First-principles data

He in an interstitial position (He_i) in cubic platinum [Fm-3m, No. 225] (alternative low-energy site, He coordinated by 6 Pt, 1.97 Å from the nearest ideal Pt position) was studied in r2SCAN+rVV10 on rescaled r2SCAN geometries (remark: not checked against measurements; run without spin, though r2SCAN would give the crystal moments), where its energy above the r2SCAN ground-state configuration (He coordinated by 2 Pt, ZPE not included) equals 0.00 eV.

Within DFT (r2SCAN), Cl in an interstitial position (Cl_i) in cubic trinickel silicide [Pm-3m, No. 221] (alternative low site, Cl in a 6-fold Ni environment, host Ni displaced, 1.15 Å from the nearest perfect-lattice Ni site) (remark: not checked against measurements; the small cell strains the interstitial, raising its energy) is found to have an energy above the r2SCAN ground-state configuration (Cl coordinated by 6 Ni, ZPE not included) of 0.07 eV.

P in an interstitial position (P_i) in orthorhombic nickel monosilicide [Pnma, No. 62] (alternative low-energy site, P replacing and ejecting Ni, coordinated by 3 Ni and 4 Si, displaced Ni host atoms, 0.54 Å from closest ideal Ni position) was studied in RPBE on rescaled r2SCAN geometries (remark: not checked against measurements; the lowest interstitial has a host atom off its site, which may take a high barrier to reach), where its energy above the r2SCAN most stable configuration, P neighboured by 5 Ni and 2 Si with one Si atom shifted from its own site to an Ni site and host Ni displaced, ZPE not included equals -0.02 eV.

Within RPBE on rescaled r2SCAN geometries, interstitial P in Ni2Al3 [P-3m1] (another low site, P takes a site of Al and pushes that atom out, P next to 5 Ni and 4 Al, host Al displaced off the lattice sites, 0.19 Å from the nearest ideal Al site) (remark: not checked against measurements) is found to have an E − E_ref (no ZPE, ref. = most stable site in r2SCAN, with P adjacent to 6 Ni + 4 Al and host Al moved off-lattice) of 0.15 eV.